Simulation summary

GaPtSr2 [P21/m]
functional: r²SCAN
mean Bader charge (Sr): 1.31 e
mean Bader charge (Pt): -1.87 e
mean Bader charge (Ga): -0.74 e

Ag2F9FeRb3 [P-3m1]
functional: r2SCAN+U
mean Bader charge (Rb): 0.91 e
mean Bader charge (Ag): 1.02 e
mean Bader charge (Fe): 2.11 e
mean Bader charge (F): -0.77 e

Li3SmBi2 [P-3m1]
functional: r²SCAN
mean Bader charge (Li): 0.86 e
mean Bader charge (Sm): 1.58 e
mean Bader charge (Bi): -2.08 e

Pt5Y [Cmmm]
functional: r²SCAN
mean Bader charge (Y): 1.80 e
mean Bader charge (Pt): -0.36 e